Task: estimate the PBE result for SnPbO2S in P4/mmm.
Answer: formation energy per atom -0.87 eV atom⁻¹

Task: estimate the r2SCAN result for Cd2Cl3Br in P-6m2.
Answer: formation energy per atom -1.13 eV atom⁻¹

Q: What does r2SCAN give for Ga4InAs5 in I-4?
A: The formation energy per atom is -0.44 eV atom⁻¹.

Task: estimate the AM05 result for alpha-cristobalite SiO2 in P41212.
Answer: formation energy per atom -2.73 eV atom⁻¹
As measured, it has a formation enthalpy of -906.9 kJ/mol (α-cristobalite, 298 K).

Task: estimate the PBE result for Co3CdO4 in P-4m2 (remark: not the ground state).
Answer: formation energy per atom -0.73 eV atom⁻¹

Task: estimate the r2SCAN result for HfZrTi2S8 in Pmm2 (remark: doubtful: it includes the strain energy of another functional's geometry).
Answer: formation energy per atom -1.51 eV atom⁻¹

Task: estimate the PBE result for Pb3C2Ge in P3m1.
Answer: formation energy per atom 1.14 eV atom⁻¹

Task: estimate the PBEsol result for Ti2PbBaO6 in P4mm.
Answer: formation energy per atom -2.81 eV atom⁻¹